First-principles data

Formula & Symmetry & Case & Functional & Surface formation energy [J/m2] \\
\hline
(001) PtTeSe surface & P21/m & - & r²SCAN+D4 & 0.19 \\
LaZn11 & I41/amd & (411) surface & DFT-r2SCAN & 1.24 \\
NbP & I41md & (105) surface & DFT-PBEsol & 2.53 \\
(111) CoTa3 surface & Pm-3n & - & DFT-r2SCAN & 2.78 \\
(102) AlZn2CuSe4 surface & I-42m & - & DFT-r2SCAN & 0.49 \\
(101) Co3CaSi2 surface & Imma & - & DFT-r2SCAN & 1.80 \\
(10-10) Zn2Pd3Mg3 surface & R3m & - & DFT-r2SCAN & 1.12 \\
Ti2Nb2C3 & C2/m & (101) surface & DFT-r2SCAN & 2.20 \\
(101) RhLaSi3 surface & I4mm & - & DFT-r2SCAN & 1.39 \\
Cs2ZnBr4 & Pnma & (001) surface & r²SCAN+rVV10 & 0.16 \\
BaTeS3 & Pnma & (011) surface & DFT-r2SCAN & 0.24 \\
(101) PdBa6 surface & Pnma & - & DFT-r2SCAN & 0.29 \\
(10-10) Cu18Sr17LiP18 surface & P3m1 & - & DFT-r2SCAN & 0.83 \\
(100) Nb6TaSb surface & Pm-3 & - & DFT-PBEsol & 2.33 \\
ScAsS & Pnma & (100) surface & DFT-r2SCAN & 0.60 \\
(221) PbPd2Ho2 surface & P4/mbm & - & DFT-r2SCAN & 1.16 \\
(110) fluorite-type strontium dichloride surface & Fm-3m & - & r²SCAN+rVV10 & 0.39 \\
(30-31) AlHf3 surface & P63/mmc & - & DFT-r2SCAN & 2.05 \\
(101) MnZnGeO4 surface & Pnma & - & DFT-r2SCAN & 1.12 \\
(201) Ag2CuCa3 surface & Pnma & - & r²SCAN+rVV10 & 0.75 \\
(10-14) Sc2AsSe surface & R-3m & - & DFT-PBEsol & 0.66 \\
LaIr2Al9 & I41/amd & (111) surface & DFT-r2SCAN & 1.24 \\
(001) monazite-type lead(II) selenate surface & - & - & r²SCAN+rVV10 & 0.43 \\
(21-30) Ta5N6 surface & P63/mcm & - & DFT-r2SCAN & 2.43 \\